Crystal, Space group, Method, Result, experiment
orthorhombic Au3In, #59, r2SCAN meta-GGA, "intrinsic (phonon-limited) resistivity along the easy transport direction at 300 K 9.33 micro-ohm cm; resistivity anisotropy ρ_max/ρ_min 1.36; phonon contribution to the resistivity at 77 K (Ziman formula, r2SCAN meta-GGA) 2.65 micro-ohm cm; temperature coefficient of the phonon-limited resistivity at 300 K in r2SCAN 0.337 % per K; Drude mean free time of electrons at 300 K from the r2SCAN functional 6.3 fs; plasma energy ħω_p (r2SCAN) 8.36 eV", -
La2C3, I4/mmm, r²SCAN+rVV10, crystal density 6.22 g/cc; E_compound − E_competing phases 58 meV per atom; energy of cohesion 6.58 eV/atom; electronic DOS g(EF) 0.36 per eV per atom, La2C3 (I-43d): density 6.079 g/cm³ (X-ray density)